Computed values

Crystal & Case & Theory & Remark & Result \\
\hline
O vacancy near the interface between amorphous SiO$_2$ and monolayer MoS$_2$, SiO$_2$ on top & d = 4.0 Å from interface 2 into a-SiO$_2$, local coordination 2 × Si & r2SCAN+rVV10 & one site in one model; one charge is only metastable; the same calculation in HSE06 missed its lab check & transition level above valence band of monolayer MoS2 (+2/+1) -0.49 eV; transition level above valence band of monolayer MoS2 (+2/0) -0.61 eV; transition level above valence band of monolayer MoS2 (+1/0) -0.74 eV \\
S on O's site near the interface of amorphous HfO2 on monolayer MoS2 & 1.2 Å into the amorphous HfO2 from interface 1, at a site bonded to 3 Hf & TASK & one site in one model; a metastable level in HSE06; the glass itself may hold the carrier; includes a wider rearrangement of the stack; the same calculation in HSE06 missed its lab check & transition level above valence band of monolayer MoS2 (+2/0) 0.66 eV; transition level above valence band of monolayer MoS2 (+1/0) 0.51 eV \\
S-on-O substitution near the interface between an amorphous Al$_2$O$_3$ overlayer and a MoS$_2$ monolayer & d = 3.6 Å from interface 1 into a-Al$_2$O$_3$, local coordination 3 × Al & HISS & one site in one model; a metastable level in HSE06; not converged with the cell's size; the same calculation in HSE06 missed its lab check & transition level above valence band of monolayer MoS2 (+1/0) 0.60 eV \\